Simulation summary

* melt-quenched amorphous Al₂O₃-doped SiO₂ (16.3 mol% Al₂O₃): r2SCAN with HSE06's shift (remark: a learned potential made the glass) computed Tauc bandgap Eg 6.62 eV, index of refraction at 633 nm 1.507
* melt-quenched amorphous Na₂O/La₂O₃-doped SiO₂ (14.2 mol% Na₂O and 9.3 mol% La₂O₃): r²SCAN (remark: a learned potential made the glass) dielectric constant κ (static) 7.18
* melt-quenched amorphous Se₆₀Ge₂₆Te₁₄: r2SCAN with HSE06's shift (remark: a learned potential made the glass; this method failed a lab check: Tauc gap, between like materials) computed Tauc bandgap Eg 1.54 eV
* amorphous Hf62Mg17Zr15Si6 oxynitride with 11% N: r2SCAN with HSE06's shift (remark: a learned potential made the glass) computed Tauc bandgap Eg 4.55 eV, index of refraction at 633 nm 2.102
* amorphous Zn72Al28 oxide: r²SCAN (remark: a learned potential made the glass) dielectric constant κ (static) 10.8
* amorphous Al70Zr12Ba11Si7 oxide: r²SCAN (remark: a learned potential made the glass) dielectric constant κ (static) 9.88
* amorphous La45Te55 oxide: r²SCAN (remark: a learned potential made the glass) dielectric constant κ (static) 18.5
* melt-quenched amorphous Hf₀.₇₂Al₀.₂₂Zr₀.₀₆O₁.₇₂N₀.₁₁: r²SCAN (remark: a learned potential made the glass) dielectric constant κ (static) 18.0
* melt-quenched amorphous Al₂O₃/ZrO₂-doped HfO₂ (11.7 mol% Al₂O₃ and 8.9 mol% ZrO₂): r²SCAN (remark: a learned potential made the glass) dielectric constant κ (static) 18.2
* amorphous Sn53Ga25In22 oxide: r2SCAN+rVV10 (remark: a learned potential made the glass) gravimetric density 6.358 g cm⁻³, modulus of elasticity in tension 122 GPa, avg. CN of cations 5.58, average bond length d_avg 2.053 Å, formation energy -1.81 eV/atom
* a-W₅₅Co₃₃Ta₁₂: r²SCAN (remark: a learned potential made the glass) gravimetric density 16.17 g cm⁻³, mean coordination number (MCN) 12.6, average bond length d_avg 2.769 Å, formation energy 0.270 eV/atom
* amorphous Zn54Ga46 oxide: r2SCAN+rVV10 (remark: a learned potential made the glass) gravimetric density 5.300 g cm⁻³, modulus of elasticity in tension 97.6 GPa, avg. CN of cations 4.25, average bond length d_avg 1.928 Å, formation energy -1.78 eV/atom
* melt-quenched amorphous Al₂O₃-SiO₂-HfO₂ (34.1 mol% SiO₂ and 10.9 mol% HfO₂, balance Al₂O₃): r2SCAN+rVV10 (remark: a learned potential made the glass) gravimetric density 3.535 g cm⁻³, modulus of elasticity in tension 137 GPa, avg. CN of cations 4.61, average bond length d_avg 1.805 Å, formation energy -3.18 eV/atom
* melt-quenched amorphous As₄₈Se₄₀.₅Sb₁₁.₅: HSE (remark: a learned potential made the glass) computed band gap excluding tail states 1.89 eV
* melt-quenched amorphous SiO₂-B₂O₃-Al₂O₃ (24.6 mol% B₂O₃ and 20.3 mol% Al₂O₃, balance SiO₂): r2SCAN+rVV10 (remark: a learned potential made the glass) gravimetric density 2.188 g cm⁻³, modulus of elasticity in tension 54.5 GPa, avg. CN of cations 3.72, average bond length d_avg 1.596 Å, formation energy -2.84 eV/atom
* melt-quenched amorphous Te₇₄As₁₄Se₁₂: r2SCAN with HSE06's shift (remark: a learned potential made the glass) index of refraction at 1550 nm 4.548
* amorphous Fe55Co25Zr20: r²SCAN (remark: a learned potential made the glass) gravimetric density 7.676 g cm⁻³, mean coordination number (MCN) 12.5, average bond length d_avg 2.699 Å, formation energy 0.00433 eV/atom
* amorphous In77Sn17Ga6 oxide: r²SCAN (remark: a learned potential made the glass) dielectric constant κ (static) 17.2
* melt-quenched amorphous Si₀.₆₉Ta₀.₁₈Sc₀.₁₃O₁.₇₆N₀.₁₇: HSE (remark: a learned potential made the glass) computed band gap including tail states 4.48 eV
* melt-quenched amorphous As₄₀Ge₂₉Te₁₈S₁₃: r2SCAN+rVV10 (remark: a learned potential made the glass) gravimetric density 4.842 g cm⁻³, modulus of elasticity in tension 32.8 GPa, mean coordination number (MCN) 2.99, average bond length d_avg 2.495 Å, formation energy 0.0239 eV/atom
* amorphous Al50La41Si9 oxide: HSE (remark: a learned potential made the glass) computed band gap including tail states 5.31 eV
* melt-quenched amorphous As₄₀Se₃₉Ge₁₃Te₈: r²SCAN (remark: a learned potential made the glass) dielectric constant κ (static) 11.8
* melt-quenched amorphous Sn₀.₅₈Ga₀.₃₅In₀.₀₇O₁.₇₉: r2SCAN with HSE06's shift (remark: a learned potential made the glass) index of refraction at 633 nm 2.025
* melt-quenched amorphous SiO₂-B₂O₃-BaO (14.9 mol% B₂O₃ and 14.9 mol% BaO, balance SiO₂): r2SCAN with HSE06's shift (remark: a learned potential made the glass) computed Tauc bandgap Eg 6.88 eV, index of refraction at 633 nm 1.529
* amorphous In65Zn18Ga11Si6 oxide: r2SCAN+rVV10 (remark: a learned potential made the glass) gravimetric density 6.354 g cm⁻³, modulus of elasticity in tension 106 GPa, avg. CN of cations 5.27, average bond length d_avg 2.091 Å, formation energy -1.86 eV/atom
* amorphous Hf31Zr31Al25Si13 oxynitride with 28% N: r2SCAN with HSE06's shift (remark: a learned potential made the glass) computed Tauc bandgap Eg 3.71 eV, index of refraction at 633 nm 2.166
* melt-quenched amorphous Ge₄₈Se₄₀Te₁₂: r2SCAN with HSE06's shift (remark: a learned potential made the glass) index of refraction at 1550 nm 3.879
* amorphous In65Ga18Zn17 oxide: r²SCAN (remark: a learned potential made the glass) dielectric constant κ (static) 14.9
* melt-quenched amorphous La₂O₃-doped TiO₂ (19 mol% La₂O₃): r²SCAN (remark: a learned potential made the glass) dielectric constant κ (static) 29.4
* amorphous Sn63Ga27Zn10 oxide: r²SCAN (remark: a learned potential made the glass) dielectric constant κ (static) 14.1
* melt-quenched amorphous Ta₂O₅-Bi₂O₃-TeO₂ (24 mol% Ta₂O₅ and 9.3 mol% Bi₂O₃, balance TeO₂): r2SCAN+rVV10 (remark: a learned potential made the glass) gravimetric density 6.792 g cm⁻³, modulus of elasticity in tension 62.7 GPa, avg. CN of cations 4.89, average bond length d_avg 2.026 Å, formation energy -1.92 eV/atom
* melt-quenched amorphous SnO₂-SiO₂-In₂O₃ (30.4 mol% SiO₂ and 4.7 mol% In₂O₃, balance SnO₂): r2SCAN with HSE06's shift (remark: a learned potential made the glass) computed Tauc bandgap Eg 2.89 eV, index of refraction at 633 nm 1.896